{"compound": "Ti₃TaC₃Sb₂", "space_group": "P2₁/m", "method": "r2SCAN", "density [g/cm³]": 7.34, "energy above competing phases [meV/atom]": 10, "cohesive energy [eV/atom]": 6.31, "states at Fermi level [per eV per atom]": 0.39}
{"compound": "Sr2MnFe3As4", "space_group": "P42/mcm", "method": "r2SCAN", "formation energy [eV per atom]": -0.68}
{"compound": "BaCe₂Ir₅", "space_group": "R3̄m", "method": "r2SCAN", "density [g/cm³]": 11.06, "energy above competing phases [meV/atom]": 84, "cohesive energy [eV/atom]": 6.31, "states at Fermi level [per eV per atom]": 1.10}
{"compound": "Dy₁₅Mg₂I₁₆Cl₃₁", "space_group": "P1", "method": "optB86b-vdW", "remark": "4f levels left out", "theoretical band gap [eV]": 1.86}
{"compound": "GaAlN₂", "space_group": "Pna2₁", "method": "HSE06", "theoretical least direct gap [eV]": 4.40, "density [g/cm³]": 4.76, "energy above competing phases [meV/atom]": 2}
{"compound": "Ba7Ga3", "space_group": "P63mc", "method": "r2SCAN+rVV10", "density [g/cm³]": 4.23, "energy above competing phases [meV/atom]": 67, "cohesive energy [eV/atom]": 2.71, "states at Fermi level [per eV per atom]": 0.71}
{"compound": "Cu₂O₃ (dicopper trioxide)", "space_group": "Fdd2", "system": "(310) surface plane", "method": "r2SCAN+U+rVV10", "surface energy [J/m²]": 1.08}
{"compound": "Ti₂W₂AlC₃", "space_group": "P6₃/mmc", "method": "PBEsol", "shear modulus [GPa]": 155, "Young's modulus [GPa]": 387}
{"compound": "PdGe₁₁O₂₄", "space_group": "P1̄", "method": "r2SCANh", "formation energy [eV per atom]": -1.67}
{"compound": "Mo₂C (dimolybdenum carbide)", "space_group": "I4₁/amd", "method": "r2SCAN", "density [g/cm³]": 9.17, "cohesive energy [eV/atom]": 6.34, "states at Fermi level [per eV per atom]": 0.425, "lab value": "Mo2C (hexagonal close-packed L'3, P63/mmc): density 9.18 g/cm³ (293 K, experimental); Mo2C (β, hexagonal, P63/mmc): cohesive energy 7.18 eV per atom (atomization energy from thermochemical data at 298 K)"}
{"compound": "NaBa₂AlO₄", "space_group": "P2₁3", "method": "HSE06", "magnetic moment [μB per atom]": 0.00}
{"compound": "Nb4MoO13", "space_group": "Pmm2", "method": "r2SCAN", "theoretical band gap [eV]": 1.63}